DFT results

Within DFT (r2SCAN), the Fe2Pt2Ni5 (001) surface (space group C2/m, monoclinic) (thickness t = 6.2 Å) is found to have an E_surf of 1.7 J/m^2.
A Zr_Sc center in Sc3PtGa2Al3 (space group P-62m, hexagonal) (1 out of 9) was studied in DFT (PBEsol), where its DOS within ~0.4 eV of EF equals 0.316 states/eV per atom.
Within DFT (r2SCAN), a S_C center in cubic zirconium(IV) carbide (1 out of 16) is found to have a DOS within ~0.4 eV of EF of 0.175 states/eV per atom.
Within rMS-RPBEl, the BaMo3Te3 (0001) surface (space group P6_3/m, hexagonal) (thickness t = 11.4 Å) (remark: doubtful: it includes the strain energy of another functional's geometry) is found to have an E_surf of 0.7 J/m^2.
Within hybrid DFT (HSE06), Ru5Pt7 (space group Cm, monoclinic) is found to have a DOS within ~0.4 eV of EF of 0.691 states/eV per atom.
The (100) surface of Cd5Se3Te2 (space group I-4m2) (8.8 Å film) was studied in HISS, where its CBM depth below vacuum equals 3.9 eV.
the Cs2ZnSnTe4 (100) surface (space group I-42m, tetragonal) (thickness t = 9.0 Å) was studied in DFT-LDA, where its IP equals 5.4 eV.
Within DFT (r2SCAN), a neutral Sn interstitial in Cd2SnSi2O8 (space group C2/m) (26-atom cell) is found to have a maximum change in position of a host atom of 1.575 Å.
Sn substituting for Ga (5-fold site) in La2ZnGa3Al4 (space group P-4m2) (1 in 12) was studied in PET-OMAD-S (machine-learned potential), where its ΔE_sub equals 0.5 eV.
Within DFT-LDA, the TlCuF3 (100) surface (space group I4/mcm, tetragonal) (thickness t = 8.9 Å) is found to have a WF of 6.7 eV.
Sc2SnSe (space group R-3m, rhombohedral) was studied in PET-OMAD-S (machine-learned potential), where its average volume per atom equals 22 Å3/atom.
Within DFT (PBEsol), the Ru4IrNiAl4 (110) surface (space group P4mm, tetragonal) (thickness t = 6.2 Å) is found to have a WF of 5.0 eV.